HISS run on m-hafnium dioxide, complex of tungsten replacing hafnium and an oxygen-site vacancy (WHf–VO), occupying the O(3 Hf, mean 2.08 Å) site, net magnetization 2 μB in charge state +2 and 1 μB in charge state +1, metastable configuration in charge states +2 and +1 (remark: the host also self-traps holes; such values missed their lab check) finished: vertical PL energy, valence band hole captured by the defect at q = +1 = 3.02 eV, vertical optical transition energy for hole ionization at q = +2 = 5.15 eV
r2SCAN run on HfZrO4 in Pc, Al on Zr's site, net spin 1 μB at charge 0 and 0 μB at charge -1 (remark: the same atoms are lower as another defect; such energies were too low in their lab check) finished: vertical transition energy for radiative electron capture, initial charge state 0 = 2.79 eV